Computed values

We ran transition-state theory on HSE06-D3(BJ)//r²SCAN+rVV10 on the reaction O-H* + HfCp(NMe2)3 → O-Hf(C5H5)(NMe2)2* + HNMe2 (HfCp(NMe2)3 = (cyclopentadienyl)tris(dimethylamido)hafnium) at a full inhibitor layer of benzenethiol (bound by PhSH + OH* → C6H5S* + H2O; 4.2 per nm²) on a-HfO2 (6.7 OH/nm²) (10 Pa gas pressure, 1.19 nm² cell) (remark: not checked against measurements; a higher saddle may lie on the way; a surface atom is drawn up, over an unknown barrier; an unconfirmed saddle; one patch of a glass that a learned potential made; the separated products may be too high; with estimated vibrations) and found that its base-10 logarithm of the per-site net rate in s⁻¹ at 150 °C, assuming no competing reactions is -37.4, its base-10 logarithm of the per-site net rate in s⁻¹ at 250 °C, assuming no competing reactions is -31.6 and its base-10 logarithm of the per-site net rate in s⁻¹ at 350 °C, assuming no competing reactions is -27.7.
We ran HSE06 on r²SCAN geometries on an H atom (neighbours Zn at 1.76 Å (which has 3 O), Zn at 1.83 Å (3 O), Zn at 1.93 Å (4 O); nearest O at 2.64 and 2.65 Å) at an O vacancy holding one H (charge +1; as H on metal; the missing O was bonded to 1 In and 3 Zn; nearest metals Zn at 1.9 Å, Zn at 1.9 Å, Zn at 1.9 Å, In at 2.4 Å and Zn at 3.4 Å) in amorphous In-Ga-Zn oxide (In:Ga:Zn = 1:1:4) (remark: such values missed their lab check, which had only other elements; a learned potential made the glass; the sign means little, as η is near 1) and found that its ²H C_Q is -0.037 MHz and its asymmetry parameter η of the electric field gradient tensor is 0.99.
When a Zn atom (bonded to 5 O; 3.17 Å from the defect) at interstitial H (charge +1; as a hydroxyl; nearest metals Ga at 2.3 Å, Ga at 2.4 Å, In at 2.6 Å, Ga at 3.0 Å and Ga at 3.0 Å) in amorphous InGaZnO4 (cooled at 3 K/ps) is calculated with r²SCAN (remark: such values missed their lab check; a learned potential made the glass), the C_Q(⁶⁷Zn) is -20.9 MHz and the asymmetry parameter η of the electric field gradient tensor is 0.56.
We ran r²SCAN with HSE06 band edges on the Si interstitial in ordered Hf0.5Zr0.5O2 [No. 65] (remark: a lower state may be missing; the host's gap may be too narrow) and found that its (2+/2−) thermodynamic transition level above the valence band edge is 4.47 eV, its (2+/2−) thermodynamic transition level below the conduction band edge is 0.83 eV, its (2−/4−) thermodynamic transition level above the valence band edge is 4.54 eV and its (2−/4−) thermodynamic transition level below the conduction band edge is 0.75 eV.
When a vacuum-separated ZrO2 (100) slab containing 6 cation planes and constructed from the antipolar orthorhombic structure (space group Pbca) (2 oxygen per 27 Å² of each face exchanged for 2 fluorine apiece, indices for lattice parameters 10.1, 5.3 and 5.1 Å) is calculated with r²SCAN on r²SCAN+rVV10 geometries (remark: not checked against measurements), the γ_surf (mean of both faces, relative to the crystal and free HF and H2O at 0 K) is -1.19 J/m^2, the excess energy over the bulk monoclinic (P21/c) polymorph and free HF and H2O molecules at 0 K is -290.5 meV per cation, the parent-crystal ΔE vs. bulk monoclinic (P21/c) is 39.8 meV per cation, the reaction energy relative to the bare film per O replaced by 2 F, consuming HF and releasing H2O (negative if favorable) is -2.559 eV and the abs(E_vac(top face) − E_vac(bottom face)) is 0.00 eV.
When RhH(PF3)4(a) → RhH(PF3)3(a) + PF3(a) on the rhodium (111) surface is calculated with optB88-vdW//rev-vdW-DF2 (remark: this method puts whole depositions too far uphill; an adsorbed state has a lower form, perhaps behind a barrier), the surface reaction energy ΔE, each adsorbate in its own cell is -2.44 eV.
We ran transition-state theory on rev-vdW-DF2//r²SCAN+rVV10 on the reaction Hf(NO3)4 → HfN4O12* (with its ring open) at a full inhibitor layer of butanethiol (bound by BuSH → C4H9S* + ½ H2; 5.7 per nm²) on clean (0001) surface of ruthenium (10 Pa gas pressure, 1.57 nm² cell) (remark: not checked against measurements; an unconfirmed saddle; the adsorbed precursor is ionized, so this holds only at about one per cell; the inhibitors move aside, over an unknown barrier; with estimated vibrations) and found that its Arrhenius activation energy at 250 °C, relative to the adsorbed state is 3.00 eV and its common logarithm of the forward reaction rate coefficient (per second, from the adsorbed state) at 250 °C is -16.9.
When the surface reaction Al(CH3CH(CH2)CH3)(Me-amd)(ads) → Al(Me-amd)(ads) + CH3CH(CH2)CH3(ads) on NiAl(110) (Al/Ni termination) (Me-amd: N,N'-dimethylacetamidinate) is calculated with harmonic transition-state theory on RPBE//rev-vdW-DF2, the log10 of the forward rate coefficient in s⁻¹ at 200 °C is 5.6, the log10 of the forward rate coefficient in s⁻¹ at 300 °C is 7.0, the log10 of the forward rate coefficient in s⁻¹ at 400 °C is 8.0 and the lg(k_rev/s⁻¹) at 300 °C, site-normalised, unit coverages is 8.5.
When the etch step (*Si)2(*SiCl)SiCl → the surface without it + SiCl2(g) (SiCl2 leaving, with its neighbour's Cl; biaxially strained by -2%) on Si(100)-(2×1), with one Cl on each dimer atom (1.14 nm² cell) is calculated with r²SCAN+rVV10 (remark: this method missed its lab check on barriers; for the first to leave a perfect terrace), the Ea is 4.73 eV and the effective activation energy Ea,eff (largest rise from any state to any subsequent state, desorption included) is 5.19 eV.
When a C atom (in C4H12NOSi; bonded to 3 H and O) of the adsorbed product of the step O-SiMe2(NMe2)* + N2O → O-SiMe(NMe2)(OMe)* + N2 (earlier: SiMe2(NMe2)2 binds at O-H and loses NMe2 as HNMe2) on SiO2(101) (α-cristobalite, single SiOH: 4.9 nm⁻²) (adsorbate coverage of 0.61 per nm²) is calculated with r²SCAN ΔSCF on r²SCAN+rVV10 geometries (remark: not checked against measurements; the product may have lower forms), the ΔEb(C 1s) vs. C bound to 3 H and one Si in gaseous (CH3)2Si[N(CH3)2]2 is 2.79 eV, the initial-state C 1s CLS (ref.: C bonded to 3 H and Si in gas-phase BDMADMS) is 2.99 eV and the core-hole screening component of the C 1s XPS chemical shift (relative to C with 3 H and one Si as bonded neighbors in SiMe2(NMe2)2 vapor) is -0.20 eV.
We ran r²SCAN+rVV10 on the reaction [C2H4O]H* + HfCl4 → [C2H4O]HfCl3* + HCl at a full inhibitor layer of ethanol (bound by EtOH → C2H5O* + ½ H2; 4.2 per nm²) on clean (111) surface of platinum (in-plane cell area 1.67 nm²) (remark: not checked against measurements; from a constrained structure, not a true saddle; the reference layer relaxed to a lower form) and found that its transition-state energy referenced to the reactants at infinite separation is -0.46 eV and its reaction barrier from the adsorbed state is 1.20 eV.
When an added Zn atom in a-SiO2 (net charge 0, mean of the cells) is calculated with r²SCAN (remark: a learned potential made the glass), the Bader atomic charge of Zn at the migration starting point is 0.08 e, the net magnetic moment (spin) before the hop is 0 μ_B, the nearest-neighbor distance of Zn in the initial state of migration is 3.38 Å and the host strain energy at the start of the migration path is 0.01 eV.
We ran r²SCAN molecular dynamics on one impact of a neutral 5 eV H atom on structurally reorganized variant of NH2- and NH-bearing amorphous Si3N4 (0° off-normal, 0 K slab, initial line of flight 1.12 Å from N (z = 4.2 Å) and 0.41 Å from Si (z = 5.2 Å), depth z positive into the slab from the outermost host atom) (remark: the total energy wasn't well conserved; one trajectory, not a mean; a learned potential made the glass) and found that its ΔPE at 55.4 fs is 0.35 eV and its ΔPE at 96.7 fs is 0.35 eV.
When an O atom (bonded to 3 Ga; 2.73 Å from the defect) at interstitial H (charge -1; as H on metal; nearest metals Ga at 1.6 Å, Ga at 1.7 Å, Ga at 2.9 Å, Ga at 3.1 Å and Ga at 3.2 Å) in amorphous oxide with a metal composition of In:Ga:Zn = 1:4:1 is calculated with HSE06 on r²SCAN geometries (remark: such values missed their lab check; a learned potential made the glass; usually not the lowest form at this charge), the ¹⁷O quadrupole coupling C_Q (eQV_zz/h) is 4.71 MHz.
We ran PBE0-D3(BJ)//ωB97X-D3(BJ) on electron-induced heterolytic cleavage of gas-phase BaS into the Ba cation and the S anion (remark: not checked against measurements) and found that its thermodynamic energy threshold E_thr at 0 K is 7.67 eV.
We ran r²SCAN ΔSCF on HSE06+D3(BJ) geometries on an Al atom (bonded to 1 F at 1.66 Å and 3 O at 1.74 to 1.81 Å; bonded to the added F; 1.9 Å into the amorphous Al2O3 from the interface) at an O dangling bond (backed by one Al) with F in place of the O (charge 0; 0.8 Å into the amorphous Al2O3 from the interface) in a stack of amorphous Al2O3 film on a monolayer of MoS2 (remark: atoms' shifts narrowly missed their lab check; one small model of the interface; the frozen core made Al's shifts 12% off in test molecules) and found that its Al 2p CLS vs. the same atom with the defect absent is 0.23 eV.
We ran HISS on missing O atom with 2 H atoms added, near the boundary of amorphous SiO2 on amorphous InGaZnO4 (0.8 Å into the a-InGaZnO4 from interface 1) (remark: one site in one model; shallow levels aren't counted; the passivant doesn't stay bonded at the defect; includes a wider rearrangement of the stack; its depth differs with its charge) and found that its equilibrium charge state for EF = E_VBM of a-InGaZnO4 is 4 e and its equilibrium charge state at EF = EC in a-InGaZnO4 is 2 e.
When C-doped monoclinic HfO2 (P21/c) with 6.25% of cation sites substituted (no applied stress, one SQS realization with cell contents Hf30C2O64) is calculated with r²SCAN (remark: not checked against measurements), the E − E_Pca2_1 is -64.4 meV per formula unit.
We ran ωB97M-V//PBE0-D3(BJ) on the gas-phase reaction Ga(iPrCp)3 → Ga(iPrCp)2 + iPrCp (remark: not checked against measurements; a species has a lower, rearranged form) and found that its bond dissociation enthalpy, ΔH_298 is 258.8 kJ/mol, its ΔG_rxn at 298 K and 1 bar is 186 kJ/mol, its ΔG_rxn at 500 K and 1 bar is 135 kJ/mol and its ΔG_rxn at 700 K and 1 bar is 84 kJ/mol.
When TaN [P-6m2] (WC-type structure, under a constant hydrostatic tension of 2 GPa, in tension along [2-1-10], other stresses relaxed, stress and strain counted from the hydrostatic state) is calculated with r²SCAN, the strain perpendicular to both the pulling direction and [0001] at 15% axial extension is -3.9 %, the strain perpendicular to both the pulling direction and [0001] at 17.5% axial extension is -4.6 %, the strain perpendicular to both the pulling direction and [0001] at 20% axial extension is -5.2 %, the strain perpendicular to both the pulling direction and [0001] at 22.5% axial extension is -6.1 %, the strain perpendicular to both the pulling direction and [0001] at 25% axial extension is -7.1 % and the strain perpendicular to both the pulling direction and [0001] at 27.5% axial extension is -8.1 %.
We ran r²SCAN on polar orthorhombic (Pca21) Hf0.5Zr0.5O2 with Ti on 6.25% of the cation sites ((111) film at +2% biaxial strain, one quasi-random Hf15Zr15Ti2O64 cell, single domain, axis 1 the long one and 3 along the polarization as counted from fluorite) (remark: not checked against measurements) and found that its effective piezoelectric coefficient d33,f of a clamped film along the film normal is -2.00 pm/V.
We ran ωB97M-V//ωB97X-D3(BJ) on H atom elimination from AsH(SiH3) upon gas-phase electron capture to leave the As(SiH3)⁻ anion (remark: not checked against measurements) and found that its thermodynamic energy threshold E_thr at 0 K is 1.35 eV.
We ran RPBE ΔSCF on r²SCAN+rVV10 geometries on a surface Mo atom (bonded to 10 Mo, and to Al of the adsorbate; level with the adsorbate-free surface's top heavy atom) beside reacted AlMe2Cl (split into C2H6Al (on Mo) and Cl (on Mo)) on pristine molybdenum (110) substrate (adsorbate coverage of 0.89 per nm²) (remark: its lab check passed, but had no case like this; other products may be lower) and found that its BE(Mo 3d5/2) relative to the Fermi edge with single-line experimental calibration is 227.61 eV and its molybdenum 3d5/2 core-electron binding energy shift (ΔCEBE) from the same level in the substrate is -0.29 eV.
We ran RPBE on rescaled r²SCAN geometries on a self-supporting film (orientation (111), thickness 3.06 nm) of TiN [No. 225] (25 atomic layers, symmetric Ti termination) and found that its Fermi-level DOS per atom is 0.456 states/(eV atom).